Computed values

rutile SnO₂, Fe at the Sn position, charge 0, spin 2, about D2h symmetry, nucleus: Sn with 6 O at 2.05 to 2.11 Å, 3.16 Å from the atom with the most spin, mean of 2 alike by HSE06 (remark: the isotropic part lacks core polarization) → smallest-magnitude principal value of the ¹¹⁹Sn hyperfine tensor -59.0 MHz, ¹¹⁹Sn HFC tensor principal value (second largest in magnitude) -59.1 MHz, largest-magnitude ¹¹⁹Sn A-tensor principal component -66.9 MHz